{"formula": "(1 1 0) AgAu4Ni surface", "sg": "P4/mmm", "case": "film 8.1 angstroms in thickness", "xc": "r²SCAN", "mean distance to the nearest neighbour [Å]": 2.724, "distance between the film's outermost nuclei [Å]": 6.244, "shortest distance between two atoms [Å]": 2.556}
{"formula": "(11-20) ZnTe surface", "sg": "P6_422", "case": "film 7.1 angstroms in thickness", "xc": "HSE", "mean distance to the nearest neighbour [Å]": 2.611, "distance between the film's outermost nuclei [Å]": 7.045, "shortest distance between two atoms [Å]": 2.530}
{"formula": "(0 1 0) AuRbCsP surface", "sg": "Ama2", "case": "film 11.4 angstroms in thickness", "xc": "r²SCAN", "mean distance to the nearest neighbour [Å]": 2.856, "distance between the film's outermost nuclei [Å]": 12.38, "shortest distance between two atoms [Å]": 2.346}
{"formula": "PtCo2Fe", "case": "slab model of the (100) surface, about 7 Å thick, with ruthenium in place of the outermost iron", "xc": "GGA-PBEsol", "mean distance to the nearest neighbour [Å]": 2.484, "height between the outermost atoms [Å]": 5.596, "distance from a replaced site to the nearest atom of the rest of the film [Å]": 2.496}
{"formula": "Fe3B4", "sg": "Immm", "case": "(010) surface, 4.4 Å film", "xc": "GGA-PBEsol", "mean distance to the nearest neighbour [Å]": 1.877, "distance between the film's outermost nuclei [Å]": 3.039, "shortest distance between two atoms [Å]": 1.679}
{"formula": "CoI3", "sg": "C2/m", "case": "freestanding sheet, 1L", "xc": "r2SCAN+rVV10", "mean distance to the nearest neighbour [Å]": 2.591, "height between the outermost atoms [Å]": 2.939, "lattice constant a [Å]": 6.643}
{"formula": "(1 1 0) CuAg9 surface", "sg": "P4/m", "case": "film 13.5 angstroms in thickness", "xc": "r²SCAN", "mean distance to the nearest neighbour [Å]": 2.788, "distance between the film's outermost nuclei [Å]": 12.57, "shortest distance between two atoms [Å]": 2.716}
{"formula": "GaIn2TeSe2", "sg": "Cm", "case": "freestanding sheet, number of layers: 2", "xc": "HSE06+D3", "mean distance to the nearest neighbour [Å]": 2.618, "height between the outermost atoms [Å]": 14.12, "mean spacing of the layers [Å]": 8.662}
{"formula": "Nb8W", "sg": "I4/mmm", "case": "(110) surface, 13.8 Å film", "xc": "r²SCAN", "mean distance to the nearest neighbour [Å]": 2.787, "distance between the film's outermost nuclei [Å]": 11.47, "shortest distance between two atoms [Å]": 2.739}
{"formula": "(1 1 0) CoRuMnSi surface", "sg": "F-43m", "case": "film 8.1 angstroms in thickness", "xc": "GGA-PBEsol", "mean distance to the nearest neighbour [Å]": 2.406, "distance between the film's outermost nuclei [Å]": 6.372, "shortest distance between two atoms [Å]": 2.316}
{"formula": "(1 1 1) Al2Ti6C surface", "sg": "Fm-3m", "case": "film 9.4 angstroms in thickness", "xc": "GGA-PBEsol", "mean distance to the nearest neighbour [Å]": 2.239, "distance between the film's outermost nuclei [Å]": 7.209, "shortest distance between two atoms [Å]": 2.040}
{"formula": "Sn6Mg5Ca", "case": "slab model of the (010) surface, ~14 Å thick ({110} of the parent tetragonal lattice), outermost Mg replaced by Li", "xc": "GGA-PBEsol", "mean distance to the nearest neighbour [Å]": 3.062, "height between the outermost atoms [Å]": 11.87, "distance from a replaced site to the nearest atom of the rest of the film [Å]": 3.023}